Computed values

SnPbZr2O6 in Pmm2, -0.75% uniaxial strain along [010] by HSE06@PBE => theoretical direct gap Eg,dir 2.764 eV